DFT results

At the r2SCAN meta-GGA level, As9 Ge3 Pd4 (R3) shows a shear elastic modulus of 53 GPa and a Young's modulus (Y) of 136 GPa.
At the r2SCAN meta-GGA level, Cs1 S2 Se3 Ta2 Te1 W1 (Pmm2) shows a shear elastic modulus of 16 GPa and a Young's modulus (Y) of 41 GPa.
At the HSE06 hybrid DFT level, Ac2SnO (Cmcm) shows a computed E$_{gap}$ of 0.0 eV.
According to r2SCAN meta-GGA, Ni1 S6 Ti2 Tl1 (P-31m) has a ρ of 3.84 g/cc, an energy above the convex hull of competing phases of 64 meV atom⁻¹, a crystal binding energy relative to isolated atoms of 4.41 eV atom⁻¹ and a N(E$_{F}$) of 0.43 per eV per atom.
At the r2SCAN+rVV10 level, the (021) Al2 Ga2 Ge1 Sb2 Te1 surface (P2$_{1}$2$_{1}$2) shows a specific surface energy of 0.8 J/m^2.
According to r2SCAN meta-GGA, Bi1 La2 O2 (Cmce) has a formation energy of -2.9 eV atom⁻¹.
At the r2SCAN meta-GGA level, CaCu3Pt2Ru2O12 (Pmmn) shows a largest atom-resolved magnetic moment of 1.04 μ_B, a magnetization of 0.17 T, an unsigned degree of spin polarisation at E$_{F}$ of 99 % and a lowest energy among non-FM spin configurations, referenced to FM of -15 meV per magnetic atom.
At the rev-vdW-DF2 level, Ac6 I6 O5 (Pmm2) shows a net magnetization of 0.0 μB/atom.
At the r2SCAN meta-GGA level, Cu1 S6 Ti3 (R3m) (remark: the magnetic order is undecided) shows a net magnetization of 0.1 μB/atom.
At the r2SCAN0 level, γ-Mg$_{2}$SiO$_{4}$ shows a net magnetization of 0.0 μB/atom.
At the r2SCAN meta-GGA level, ordered In$_{0.5}$Ga$_{0.5}$N (P-4m2) (temperature: 300, carriers: electrons, doping: 19) shows an electron drift mobility along the second-best axis at T = 300 K from AMSET of 3805 cm² V⁻¹ s⁻¹, a polar optical phonon (POP) fraction of intrinsic electron scattering at 300 K of 83 %, a polar optical phonon scattering rate of electrons in the pure crystal at 300 K of 4.3 per ps, a μ$_{e}$ (n = 10¹⁹ cm⁻³, 300 K, AMSET) of 677 cm² V⁻¹ s⁻¹, an electrical conductivity σ calculated with AMSET for 10¹⁹ cm⁻³ electron doping at 300 K of 1085 S/cm and a (S²σ)_max along the best-performing axis (n-type, T = 300 K, AMSET) of 6.6 μW/(cm K²).
At the r2SCAN meta-GGA level, the (110) normal spinel Mg$_{2}$SnO$_{4}$ surface shows a specific surface energy of 1.7 J/m^2.
At the HSEsol level, Ag8 Bi7 Br48 Cs16 Tl1 (Fm-3m) shows a formation energy of -1.2 eV atom⁻¹.
According to r2SCAN+rVV10, K1 O1 Te2 Ti2 (P4/mmm) has a mean surface energy of the equilibrium morphology of 0.60 J/m^2, a dominant facet family's share of the equilibrium crystal shape (ECS) area of 45 %, a flatness of the equilibrium crystal shape of 1.95, an elongation of the equilibrium crystal shape of 1, a sphericity Ψ of the equilibrium particle shape of 0.86 and a formation energy E$_{f}$ of 5 nm NPs of -1.568 eV atom⁻¹.
According to r2SCAN meta-GGA, Ge3 Lu2 Y2 (I2$_{1}$3) has a bulk modulus B$_{0}$ of 75 GPa.
According to r2SCAN meta-GGA, Al1 O3 Y1 (P6$_{3}$cm) has a formation energy of -3.5 eV atom⁻¹. In the lab, Al1 O3 Y1 (perovskite, Pnma) shows a formation enthalpy of -1813.4 kJ/mol, or -3.7589 eV/atom (298 K).